{"formula": "single adatom of Au on a one-layer-thick MoSe₂ sheet", "xc": "r2SCAN+rVV10", "remark": "this method missed its lab check on metal adatoms", "E_ads (vs. isolated atom, negative = bound) [eV]": -1.037}
{"formula": "Rh(Me-amd)(CO)2 adsorbed on Rh(111) precovered with 15.9 Zn per nm²", "case": "1.57 nm² cell, Me-amd: N,N'-dimethylacetamidinate", "xc": "rev-vdW-DF2", "length of the C–O bond in the adsorbed state [Å]": 1.16}
{"formula": "a-In₂O₃", "case": "O atom (bonded to 4 In; 2.56 Å from the defect) at an O vacancy (charge +2; the missing O was bonded to 3 In; nearest metals In at 2.2 Å, In at 2.4 Å, In at 2.6 Å, In at 3.0 Å and In at 3.4 Å)", "xc": "HSE06 on r2SCAN geometries", "remark": "such values missed their lab check; a learned potential made the glass", "C_Q (e²qQ/h) of ¹⁷O [MHz]": 1.75}
{"formula": "reaction Cu(P(CH3)3)(Cp)* → Cu(P(CH3)3)* + (Cp)* on Al-terminated θ-CuAl2(001) precovered with 21.9 Cu per nm²", "case": "slab cell with a surface area of 1.83 nm²", "xc": "rev-vdW-DF2", "remark": "the layer has a lower arrangement that the search missed; the saddle has no imaginary mode on a rigid slab; the layer is metastable", "r(Cu···C) of the scissile bond in the transition structure [Å]": 2.81, "Bader charge on the adsorbate in the transition state (net) [e]": -0.02, "E_ZPE(TS) − E_ZPE(IS) [eV]": 0.00}
{"formula": "ligand-exchange pathway from TaH₂(CH₃)Cl₂ + BH₃ to TaH₃Cl₂ + BH₂CH₃ in the gas phase", "xc": "r2SCAN-D4//ωB97X-D3(BJ)", "remark": "not checked against measurements", "enthalpy of reaction at 298 K [kJ/mol]": -10.8}
{"formula": "normal spinel magnesium aluminate", "case": "Sr substituting for Mg (Sr_Mg)", "xc": "DD-RSH-CAM", "remark": "a charge may not be stable", "free-to-bound emission linewidth at 300 K (electron capture in charge state +1) [eV]": 0.89}
{"formula": "bare a-HfO₂", "case": "etch step CH3F(g) → CH3 (on 1 O) + F (on 1 Hf), with the surface's O-Hf formed, and Hf-O parted (CH3F breaking its C-F bond), 1.19 nm² slab cell", "xc": "rev-vdW-DF2//r2SCAN+rVV10", "remark": "not checked against measurements; one patch of a glass that a learned potential made", "pre-reaction adsorption energy, negative for a bound state [eV]": -0.89, "energy of reaction, separated reactants to product [eV]": -1.73}
{"formula": "Al(N(CH3)2)F2 adsorbed on Al-terminated NiAl(100)", "xc": "RPBE//rev-vdW-DF2", "remark": "the same calculation in rev-vdW-DF2 missed its lab check", "E_ad (negative = bound) [eV]": -2.02, "formation energy with Al(s), CH₄(g), NH₃(g), HF(g) and H₂(g) as reference species [eV]": -2.42}
{"formula": "amorphous In-Ga-Zn oxide (In:Ga:Zn = 1:1:2)", "case": "In atom (neighbours O at 2.04, 2.09, 2.12, 2.16 and 2.17 Å; nearest metal Zn at 3.00 Å; 3.94 Å from the defect) at an O vacancy holding one H (charge 0; as H on metal; the missing O was bonded to 3 In and 1 Zn; nearest metals Zn at 1.9 Å, In at 2.0 Å, In at 2.3 Å, In at 2.6 Å and Zn at 3.7 Å)", "xc": "r2SCAN meta-GGA", "remark": "a learned potential made the glass; it may ionize in a larger cell; this form is never the stable one in HSE06", "atomic s spin population ρ_s in the PAW sphere [electrons]": 0.006, "p contribution to the atom's net spin in its projector augmented-wave (PAW) sphere [electrons]": 0.004, "d contribution to the atomic spin moment inside the PAW sphere [electrons]": 0.001}
{"formula": "diamond-cubic Ge", "sg": "Fd-3m", "case": "C on Ge's site next to S on Ge's site, at the measured lattice, charge 0, C3v symmetry, atom: the defect's S, with 3 Ge as neighbours", "xc": "r2SCAN meta-GGA", "Einstein frequency along the stiffest axis (all other atoms fixed) [1/cm]": 244, "single-atom vibrational frequency along the axis of intermediate stiffness with all other atoms frozen [1/cm]": 244, "ν̃_E (softest axis, all other atoms fixed) [1/cm]": 188}
{"formula": "protonolysis reaction HfCl₄(g) + HBr(g) → HfBrCl₃(g) + HCl(g)", "xc": "ωB97M-V//ωB97X-D3(BJ)", "remark": "this method missed its lab check on activation energies", "ΔH‡(298 K) relative to separated reactants on the singlet surface [kJ/mol]": 26.2}
{"formula": "indium zinc oxide (amorphous, 5 In per 1 Zn)", "case": "In atom (bonded to 5 O; 3.63 Å from the defect) at an O vacancy holding two H (charge 0; as two H on metals; the missing O was bonded to 3 In; nearest metals In at 2.0 Å, In at 2.3 Å, In at 2.5 Å, Zn at 2.9 Å and In at 3.4 Å)", "xc": "r2SCAN meta-GGA", "remark": "such values missed their lab check, which had only other elements; a learned potential made the glass", "indium-115 quadrupolar coupling C_Q [MHz]": -112, "EFG tensor asymmetry": 0.71}